Calculated properties

Crystal & System & Theory & Remark & Result \\
\hline
amorphous SiO$_2$ slab terminated by 4.1 F per nm² & reaction Ru(tmm)(CO)3 → Ru(tmm)(CO)2* + CO (Ru(tmm)(CO)3 = tricarbonyl(trimethylenemethane)ruthenium), 1.45 nm² slab cell, gas phase at 10 Pa & transition-state theory on ωB97M-V//r²SCAN+rVV10 & r2SCAN+rVV10 missed its lab check on sticking probabilities; a lower path may exist; one patch of a glass that a learned potential made; the slab has a lower form & log10 of net reaction events per site per second at 150 °C, disregarding competing reactions -15.1; log10 of net reaction events per site per second at 250 °C, disregarding competing reactions -12.1; log10 of net reaction events per site per second at 350 °C, disregarding competing reactions -10.1; log10 of net reaction events per site per second at 450 °C, disregarding competing reactions -8.6 \\
clean Ru(0001) & reaction HfCp(NMe2)3 → C11H22HfN3* + H* (by C-H scission; HfCp(NMe2)3 = (cyclopentadienyl)tris(dimethylamido)hafnium) at a full inhibitor layer of ethanol (bound by EtOH → C2H5O* + ½ H2; 5.7 per nm²), 1.57 nm² slab cell, gas phase at 10 Pa & transition-state theory on optB88-vdW//r²SCAN+rVV10 & not checked against measurements; a product has no bond to the surface, and might desorb; an unconfirmed saddle; assumes that the H is carried off; the inhibitors move aside, over an unknown barrier; with estimated vibrations & log10 of net reaction events per site per second at 150 °C, disregarding competing reactions -16.8; log10 of net reaction events per site per second at 250 °C, disregarding competing reactions -14.9; log10 of net reaction events per site per second at 350 °C, disregarding competing reactions -13.6 \\
clean W(110) & reaction Mo(cht)(CO)3 → Mo(cht)(CO)2* + CO* (Mo(cht)(CO)3 = tricarbonyl(cycloheptatriene)molybdenum) at a full inhibitor layer of acetic acid (bound by AcOH → C2H3O2* + ½ H2; 7.4 per nm²), 1.48 nm² slab cell, gas phase at 10 Pa & transition-state theory on r²SCAN+rVV10 & not checked against measurements; from a constrained structure, not a true saddle; the final products' energy is unknown; with estimated vibrations & log10 of net reaction events per site per second at 150 °C, disregarding competing reactions -75.3; log10 of net reaction events per site per second at 250 °C, disregarding competing reactions -61.8; log10 of net reaction events per site per second at 350 °C, disregarding competing reactions -52.5 \\
amorphous Si$_3$N$_4$ with 4.3 NH$_2$ and 4.3 NH per 100 Å² of surface & reaction [C2H3O2]* + HfCp(NMe2)3 → NMe2* + [C2H3O2]Hf(C5H5)(NMe2)2 (HfCp(NMe2)3 = (cyclopentadienyl)tris(dimethylamido)hafnium) at a full inhibitor layer of acetic acid (bound by AcOH + NH2* → C2H3O2* + NH3; 4.3 per nm²), less one molecule per cell,, 1.16 nm² slab cell, gas phase at 10 Pa & transition-state theory on ωB97M-V//r²SCAN+rVV10 & not checked against measurements; from a constrained structure, not a true saddle; its edge-sharing tetrahedra may be unusually reactive; one patch of a glass that a learned potential made; the separated products may be too high; the slab has a lower form; with estimated vibrations & log10 of net reaction events per site per second at 150 °C, disregarding competing reactions -11.5; log10 of net reaction events per site per second at 250 °C, disregarding competing reactions -10.3; log10 of net reaction events per site per second at 350 °C, disregarding competing reactions -9.4 \\
a-HfO$_2$ (6.7 OH/nm²) & reaction OH* + BuPO3H2 → O2P(OH)Bu* + H2O (BuPO3H2 = butylphosphonic acid), 1.19 nm² slab cell, gas phase at 10 Pa & transition-state theory on r²SCAN+rVV10 & this method missed its lab check on sticking probabilities; a higher saddle may lie on the way; a lower path may exist; one patch of a glass that a learned potential made; with estimated vibrations & log10 of net reaction events per site per second at 150 °C, disregarding competing reactions 4.3; log10 of net reaction events per site per second at 250 °C, disregarding competing reactions 4.3; log10 of net reaction events per site per second at 350 °C, disregarding competing reactions 4.3; log10 of net reaction events per site per second at 450 °C, disregarding competing reactions 4.2 \\
amorphous Al2O3 with 7.2 OH per nm² & reaction [C4H7O2]* + MoCl5 → Cl* + [C4H7O2]MoCl4* at a full inhibitor layer of butanoic acid (bound by nPrCOOH + OH* → C4H7O2* + H2O; 4.5 per nm²), less one molecule per cell,, 1.11 nm² cell, gas at 10 Pa & transition-state theory on rev-vdW-DF2//r²SCAN+rVV10 & not checked against measurements; an unconfirmed saddle; one patch of a glass that a learned potential made; the product can fall back, so it assumes a further step that takes 1 s; the reference layer relaxed to a lower form; the slab has a lower form; with estimated vibrations & log10 of net reaction events per site per second at 250 °C, disregarding competing reactions -17.5; log10 of net reaction events per site per second at 400 °C, disregarding competing reactions -16.6; log10 of net reaction events per site per second at 550 °C, disregarding competing reactions -16.1 \\
Si(100)-(2×1) with H-Si-Si-H surface dimers (one H per dimer atom) & reaction Hacac → C5H8O2* (in which the surface's Si-Si bond parts; Hacac = acetylacetone (enol)), 1.18 nm² slab cell, gas phase at 10 Pa & transition-state theory on optB88-vdW//r²SCAN+rVV10 & r2SCAN+rVV10 missed its lab check on sticking probabilities; the product can fall back, so it assumes a further step that takes 1 s; with estimated vibrations & log10 of net reaction events per site per second at 150 °C, disregarding competing reactions -12.8; log10 of net reaction events per site per second at 250 °C, disregarding competing reactions -10.5; log10 of net reaction events per site per second at 350 °C, disregarding competing reactions -9.0; log10 of net reaction events per site per second at 450 °C, disregarding competing reactions -8.8 \\
clean Mo(110) & reaction Mo(cht)(CO)3 → Mo(cht)(CO)2* + CO* (Mo(cht)(CO)3 = tricarbonyl(cycloheptatriene)molybdenum) at a full inhibitor layer of butylphosphonic acid (bound by BuPO3H2 → PC4H10O3* + ½ H2; 5.9 per nm²), 1.54 nm² slab cell, gas phase at 10 Pa & transition-state theory on rev-vdW-DF2//r²SCAN+rVV10 & not checked against measurements; a structure isn't fully relaxed; a surface atom is drawn up, over an unknown barrier; from a constrained structure, not a true saddle; the final products' energy is unknown; with estimated vibrations & log10 of net reaction events per site per second at 150 °C, disregarding competing reactions -70.2; log10 of net reaction events per site per second at 250 °C, disregarding competing reactions -57.6; log10 of net reaction events per site per second at 350 °C, disregarding competing reactions -49.0 \\
AlN(0001) with 75% of the surface Al atoms bearing NH$_2$ and 25% bearing NH$_3$ & reaction N-H* + HfCp2Cl2 → N-Hf(C5H5)2Cl* + HCl (HfCp2Cl2 = dichlorobis(cyclopentadienyl)hafnium), 1.00 nm² slab cell, gas phase at 10 Pa & transition-state theory on r²SCAN+rVV10 & this method missed its lab check on sticking probabilities; a higher saddle may lie on the way; an upper limit; crowded by its periodic images; the polar slab has an unscreened field & log10 of net reaction events per site per second at 150 °C, disregarding competing reactions -15.6; log10 of net reaction events per site per second at 250 °C, disregarding competing reactions -12.5; log10 of net reaction events per site per second at 350 °C, disregarding competing reactions -10.5; log10 of net reaction events per site per second at 450 °C, disregarding competing reactions -9.1 \\
pristine TiN(100) & reaction [C6H6N]* + HfCl4 → Cl* + [C6H6N]HfCl3 at a full inhibitor layer of aniline (bound by aniline → C6H6N* + ½ H2; 4.5 per nm²), 1.78 nm² slab cell, gas phase at 10 Pa & transition-state theory on optB88-vdW//r²SCAN+rVV10 & not checked against measurements; from a constrained structure, not a true saddle; in the adsorbed product the ligand only bridges to the surface; other bonds change too; the constraint may raise the top; with estimated vibrations & log10 of net reaction events per site per second at 150 °C, disregarding competing reactions -16.5; log10 of net reaction events per site per second at 250 °C, disregarding competing reactions -13.6; log10 of net reaction events per site per second at 350 °C, disregarding competing reactions -11.5 \\
amorphous MoO$_3$, OH coverage 4.1 nm⁻² (native MoOx model) & reaction O-H* + HfCp2Cl2 → O-Hf(C5H5)2Cl* + HCl (HfCp2Cl2 = dichlorobis(cyclopentadienyl)hafnium), 1.46 nm² slab cell, gas phase at 10 Pa & transition-state theory on HSE06-D3(BJ)//r²SCAN+rVV10 & r2SCAN+rVV10 missed its lab check on sticking probabilities; from a constrained structure, not a true saddle; one patch of a glass that a learned potential made; with estimated vibrations & log10 of net reaction events per site per second at 150 °C, disregarding competing reactions 4.1; log10 of net reaction events per site per second at 250 °C, disregarding competing reactions 4.0; log10 of net reaction events per site per second at 350 °C, disregarding competing reactions 3.7; log10 of net reaction events per site per second at 450 °C, disregarding competing reactions 3.2 \\
a-Ta$_2$O$_5$ (4.7 OH/nm²) & reaction MoOF4 → MoOF3* + F*, 1.27 nm² slab cell, gas phase at 10 Pa & transition-state theory on rev-vdW-DF2//r²SCAN+rVV10 & this method missed its lab check on sticking probabilities; includes a surface proton's move; one patch of a glass that a learned potential made; the product can fall back, so it assumes a further step that takes 1 s; the slab has a lower form; with estimated vibrations & log10 of net reaction events per site per second at 150 °C, disregarding competing reactions -6.3; log10 of net reaction events per site per second at 250 °C, disregarding competing reactions -5.3; log10 of net reaction events per site per second at 350 °C, disregarding competing reactions -6.3; log10 of net reaction events per site per second at 450 °C, disregarding competing reactions -7.3 \\